DFT results

Formula  Symmetry  Case  measured  Theory  Result
zinc-blende boron monophosphide  #216  single point on the r2SCAN geometry  formation enthalpy = -27.6 kcal/mol (cubic, 298 K)  RPA  formation energy -0.52 eV/atom
C-type lutetium(III) oxide  -  -  bulk modulus = 139 GPa (293 K)  r²SCANh  bulk modulus 166 GPa